Calculated properties

A Zn-on-C substitution (ZnC) in 3C-SiC (q = +4, Zn displaced from the lattice site on relaxation, similar to a vacancy–interstitial complex, without phonon–carrier scattering) was studied in r2SCAN + T-matrix and Boltzmann transport (remark: this method missed its lab check on dopants that give free carriers; the defect's scattering is probably a little low; may not be converged in the phonon mesh; rough, as it's largely extrapolated to long waves), where its phononic thermal conductivity at room temperature with 1 × 10²¹ defects per cubic centimetre equals 62.6 W/(m K).
Within PBEsol (partly with r2SCAN force constants) + T-matrix and Boltzmann transport, a Sn-on-Al substitution (SnAl) in corundum (Al$_2$O$_3$) (defects of charge -1, no scattering by free electrons or holes, mean over crystal directions) (remark: the same calculation in r2SCAN missed its lab check on dopants that give free carriers; the defect's scattering is probably a little low; may not be converged in the phonon mesh) is found to have a 300 K lattice thermal conductivity at a defect density of 1E17 cm-3 of 36.4 W/(m K), a lattice thermal conductivity at room temperature for a defect concentration of 1 × 10¹⁸ cm⁻³ of 36.1 W/(m K), a 300 K lattice thermal conductivity at a defect density of 1E19 cm-3 of 33.9 W/(m K), a k$_{ph}$ (300 K, defect conc. 1e20 cm⁻³) of 24.8 W/(m K) and a phononic thermal conductivity at room temperature with 1 × 10²¹ defects per cubic centimetre of 11.2 W/(m K).
An Au-on-In substitution (AuIn) in zinc-blende InP (1×10^20 uncharged defects per cm³, each with 2 unpaired electrons) was studied in HSE06 (partly with r2SCAN force constants) + T-matrix and Boltzmann transport (remark: the same calculation in r2SCAN missed its lab check; leaves out scattering by the defect's spin or reorientation; from a small supercell, whose images affect the defect strongly), where its κ$_L$ (300 K, defect mass perturbation only) equals 34.0 W/(m K) and its phonon thermal conductivity at room temperature with defect-induced force-constant changes but no mass difference equals 14.3 W/(m K).
A Ni-on-Zn substitution (NiZn) in wurtzite ZnO (q = +1, S = 3/2, n$_{def}$ = 1×10²⁰ cm⁻³, without phonon–carrier scattering, orientational average) was studied in PBEsol (partly with r2SCAN force constants) + T-matrix and Boltzmann transport (remark: the same calculation in r2SCAN missed its lab check on dopants that give free carriers; the defect's scattering is probably a little low; leaves out scattering by the defect's spin or reorientation), where its lattice thermal conductivity κ$_L$ at room temperature for a boundary mean free path of 20 nm equals 9.78 W/(m K), its lattice thermal conductivity κ$_L$ at room temperature for a boundary mean free path of 100 nm equals 19.2 W/(m K) and its lattice thermal conductivity κ$_L$ at room temperature for a boundary mean free path of 1000 nm equals 32.0 W/(m K).
A N-on-Sb substitution (NSb) in cubic AlSb (neutral point defects, number density 1·10²⁰ cm⁻³) was studied in PBEsol (partly with r2SCAN force constants) + T-matrix and Boltzmann transport (remark: the same calculation in r2SCAN missed its lab check), where its κ$_L$ (300 K, defect mass perturbation only) equals 26.5 W/(m K) and its phonon thermal conductivity at room temperature with defect-induced force-constant changes but no mass difference equals 25.4 W/(m K).
Within r2SCAN + T-matrix and Boltzmann transport, interstitial P in MgO (Fm-3m) (charge +3, no free-carrier scattering) (remark: this method missed its lab check on dopants that give free carriers; the defect's scattering is probably a little low) is found to have a 300 K lattice thermal conductivity at a defect density of 1E17 cm-3 of 53.7 W/(m K), a lattice thermal conductivity at room temperature for a defect concentration of 1 × 10¹⁸ cm⁻³ of 53.2 W/(m K), a 300 K lattice thermal conductivity at a defect density of 1E19 cm-3 of 48.8 W/(m K), a k$_{ph}$ (300 K, defect conc. 1e20 cm⁻³) of 30.4 W/(m K) and a phononic thermal conductivity at room temperature with 1 × 10²¹ defects per cubic centimetre of 11.8 W/(m K).
An Y-on-Ga substitution (YGa) in alpha-GaN (neutral point defects, number density 1·10²⁰ cm⁻³) was studied in r2SCAN + T-matrix and Boltzmann transport (remark: this method missed its lab check), where its phonon thermal conductivity normal to the c-axis at room temperature equals 126 W/(m K) and its c-axis lattice thermal conductivity κ$_L$ at room temperature equals 120 W/(m K).
Na on Ga's site in ZnInGaO4 (R3m) (ordered model, charge -2, no free-carrier scattering, 1e20 defects/cm³, averaged over directions) was studied in PBEsol (partly with r2SCAN force constants) + T-matrix and Boltzmann transport (remark: the same calculation in r2SCAN missed its lab check on dopants that give free carriers; the defect's scattering is probably a little low; the real, disordered material conducts heat much less well), where its phonon thermal conductivity at room temperature with defect-induced force-constant changes but no mass difference equals 19.1 W/(m K).
A Sb-on-B substitution (SbB) in cubic BAs (1 × 10²⁰ cm⁻³ defects in the +1 charge state, 1 unpaired electron each, excluding scattering by free carriers) was studied in PBEsol (partly with r2SCAN force constants) + T-matrix and Boltzmann transport (remark: the same calculation in r2SCAN missed its lab check on dopants that give free carriers; leaves out scattering by the defect's spin or reorientation; from a small supercell, whose images affect the defect strongly), where its κ$_L$ (300 K, defect mass perturbation only) equals 146 W/(m K) and its phonon thermal conductivity at room temperature with defect-induced force-constant changes but no mass difference equals 142 W/(m K).
Within PBEsol (partly with r2SCAN force constants) + T-matrix and Boltzmann transport, a Sn-on-Ga substitution (SnGa) in α-Ga$_2$O$_3$ (defects of charge +1, no scattering by free electrons or holes, mean over crystal directions) (remark: the same calculation in r2SCAN missed its lab check on dopants that give free carriers; the defect's scattering is probably a little low) is found to have a 300 K lattice thermal conductivity at a defect density of 1E17 cm-3 of 15.3 W/(m K), a lattice thermal conductivity at room temperature for a defect concentration of 1 × 10¹⁸ cm⁻³ of 15.2 W/(m K), a 300 K lattice thermal conductivity at a defect density of 1E19 cm-3 of 15.2 W/(m K), a k$_{ph}$ (300 K, defect conc. 1e20 cm⁻³) of 14.7 W/(m K) and a phononic thermal conductivity at room temperature with 1 × 10²¹ defects per cubic centimetre of 11.7 W/(m K).
Al on Ge's site in zinc-blende GeSi (F-43m) (ordered model, charge -1, no free-carrier scattering, 1e20 defects/cm³) was studied in PBEsol (partly with r2SCAN force constants) + T-matrix and Boltzmann transport (remark: the same calculation in r2SCAN missed its lab check on dopants that give free carriers; the real, disordered material conducts heat much less well), where its κ$_L$ (300 K, defect mass perturbation only) equals 81.6 W/(m K) and its phonon thermal conductivity at room temperature with defect-induced force-constant changes but no mass difference equals 85.0 W/(m K).
Within PBEsol (partly with r2SCAN force constants) + T-matrix and Boltzmann transport, C on Al's site in wurtzite AlN (P63mc) (charge +1, no free-carrier scattering, averaged over directions) (remark: the same calculation in r2SCAN missed its lab check on dopants that give free carriers; the defect's scattering is probably a little low) is found to have a 300 K lattice thermal conductivity at a defect density of 1E17 cm-3 of 312 W/(m K), a lattice thermal conductivity at room temperature for a defect concentration of 1 × 10¹⁸ cm⁻³ of 311 W/(m K), a 300 K lattice thermal conductivity at a defect density of 1E19 cm-3 of 295 W/(m K), a k$_{ph}$ (300 K, defect conc. 1e20 cm⁻³) of 217 W/(m K) and a phononic thermal conductivity at room temperature with 1 × 10²¹ defects per cubic centimetre of 105 W/(m K).
Within r2SCAN + T-matrix and Boltzmann transport, Ta on B's site in BN (F-43m) (neutral, 2 unpaired electrons, 1e20 defects/cm³) (remark: this method missed its lab check; leaves out scattering by the defect's spin or reorientation) is found to have a lattice thermal conductivity κ$_L$ at room temperature for a boundary mean free path of 20 nm of 54.6 W/(m K), a lattice thermal conductivity κ$_L$ at room temperature for a boundary mean free path of 100 nm of 130 W/(m K) and a lattice thermal conductivity κ$_L$ at room temperature for a boundary mean free path of 1000 nm of 215 W/(m K).
S at a substitutional site (SC) in diamond (C) (charge state +1, 1 unpaired electron, free-carrier scattering neglected) was studied in HSE06 (partly with r2SCAN force constants) + T-matrix and Boltzmann transport (remark: the same calculation in r2SCAN missed its lab check on dopants that give free carriers; leaves out scattering by the defect's spin or reorientation; from a small supercell, whose images affect the defect strongly; the force constants are rough), where its 300 K lattice thermal conductivity at a defect density of 1E17 cm-3 equals 2590 W/(m K), its lattice thermal conductivity at room temperature for a defect concentration of 1 × 10¹⁸ cm⁻³ equals 2390 W/(m K), its 300 K lattice thermal conductivity at a defect density of 1E19 cm-3 equals 1610 W/(m K) and its k$_{ph}$ (300 K, defect conc. 1e20 cm⁻³) equals 657 W/(m K).
A B-on-Sn substitution (BSn) in rutile SnO$_2$ (defect charge -1, off-center B resembling an interstitial next to a vacancy, scattering by free carriers excluded, 1e20 defects per cm³, mean over crystal directions) was studied in r2SCAN + T-matrix and Boltzmann transport (remark: this method missed its lab check on dopants that give free carriers), where its κ$_L$ (300 K, defect mass perturbation only) equals 39.8 W/(m K).
Within HSE06 (partly with r2SCAN force constants) + T-matrix and Boltzmann transport, Zn at a substitutional site (ZnSi) in diamond cubic Si (defects of charge -2 at 1 × 10²⁰ cm⁻³, no scattering by free electrons or holes) (remark: the same calculation in r2SCAN missed its lab check on dopants that give free carriers) is found to have a lattice thermal conductivity κ$_L$ at room temperature for a boundary mean free path of 20 nm of 13.3 W/(m K), a lattice thermal conductivity κ$_L$ at room temperature for a boundary mean free path of 100 nm of 25.7 W/(m K) and a lattice thermal conductivity κ$_L$ at room temperature for a boundary mean free path of 1000 nm of 43.1 W/(m K).
Er on Si's site in β-Si3N4 (P63/m) (charge -1, no free-carrier scattering, averaged over directions) was studied in HSE06 (partly with r2SCAN force constants) + T-matrix and Boltzmann transport (remark: the same calculation in r2SCAN missed its lab check on dopants that give free carriers; the defect's scattering is probably a little low; rough, as it's largely extrapolated to long waves; this method makes the pure crystal's conductivity far too high), where its phononic thermal conductivity at room temperature with 1 × 10²¹ defects per cubic centimetre equals 14.0 W/(m K).
Within HSE06 (partly with r2SCAN force constants) + T-matrix and Boltzmann transport, a P-on-In substitution (PIn) in cubic InAs (F$\bar{4}$3m) (defects of charge +2, ignoring scattering from mobile carriers) (remark: the same calculation in r2SCAN missed its lab check on dopants that give free carriers; the defect's scattering is probably a little low) is found to have a 300 K lattice thermal conductivity at a defect density of 1E17 cm-3 of 27.2 W/(m K), a lattice thermal conductivity at room temperature for a defect concentration of 1 × 10¹⁸ cm⁻³ of 27.0 W/(m K), a 300 K lattice thermal conductivity at a defect density of 1E19 cm-3 of 25.4 W/(m K), a k$_{ph}$ (300 K, defect conc. 1e20 cm⁻³) of 18.3 W/(m K) and a phononic thermal conductivity at room temperature with 1 × 10²¹ defects per cubic centimetre of 8.76 W/(m K).
An Al-on-In substitution (AlIn) in cubic In$_2$O$_3$ (In site with S$_6$ symmetry, neutral charge state, defect concentration 1 × 10²⁰ cm⁻³) was studied in r2SCAN + T-matrix and Boltzmann transport (remark: this method missed its lab check), where its lattice thermal conductivity κ$_L$ at room temperature for a boundary mean free path of 20 nm equals 3.61 W/(m K), its lattice thermal conductivity κ$_L$ at room temperature for a boundary mean free path of 100 nm equals 6.01 W/(m K) and its lattice thermal conductivity κ$_L$ at room temperature for a boundary mean free path of 1000 nm equals 10.1 W/(m K).